Simulation summary

When P-3m1 Ta2C(10-10) on Pmc21 AlGaN2(010) [wurtzite (10-10)] is calculated with r2SCAN+rVV10, the shortest distance across is 1.96 Å and the interface dipole is 0.204 eV.
We ran r2SCAN+rVV10 with HSE06 band edges on P63/mmc MnTe(10-10) on P-4m2 CdZnTe2(001) [zincblende (100)] and found that its valence offset (film less substrate) is -0.791 eV and its conduction offset (film less substrate) is -1.26 eV.
When a film of YGe (001) on NiSi (011) is calculated with r2SCAN+rVV10, the work of separation is 2.34 J/m², the shortest distance across is 2.32 Å and the contact potential is -1.57 eV.
When La3AlGe (120) (Pmc21, #26) is calculated with DFT-r2SCAN, the surface energy is 0.9 J/m2.
When Bi2Te2S on GaSe is calculated with r2SCAN+rVV10, the binding energy is 12.9 meV/Å², the spacing is 3.61 Å and the interface dipole is 0.0450 eV.
When phosphorene monolayer in contact with Mo (110) is calculated with r2SCAN+rVV10 with HSE06 band edges (remark: the sheet didn't stay whole; this method failed a lab check: a barrier's change between two contacts, against spectra), the electron barrier is 0.628 eV and the hole barrier is 0.889 eV.
We ran r2SCAN with HSE06 band edges on the Mg/CdSe (0001) interface (remark: this method failed a lab check: a barrier's change between two contacts on one III–V crystal; this method failed a lab check: a barrier's change between two nitrides or other such compounds on Si or Ge) and found that its electron barrier is -0.297 eV and its hole barrier is 1.71 eV.
When a Te (10-10)/PrOI (001) junction is calculated with r2SCAN+rVV10 with HSE06 band edges (remark: 4f levels left out), the valence offset (film less substrate) is 2.26 eV and the conduction offset (film less substrate) is -1.65 eV.